DFT results

| formula | system | method | ⟨d(C–Si)⟩ (defect C, 3 neighbors, 64-site cell, 1 k-point) [angstrom] |
|---|---|---|---|
| Si-I | antimony–carbon defect pair (Sb_{Si}–Cᵢ), charge -1, Cs symmetry | RPBE at r2SCAN's lattice | 1.792 |